LDA run on Na2O (Fm-3m) finished: calculated lowest direct bandgap = 2.185 eV
vdW-DF3-opt1 run on BIn3P4 (P-4m2) finished: calculated lowest direct bandgap = 0.234 eV
rVV10 run on Cl3Te (Cm), at 2 GPa finished: calculated lowest direct bandgap = 2.454 eV
RS-DDH run on MgGa2GeN4 (I-42m) finished: calculated lowest direct bandgap = 3.731 eV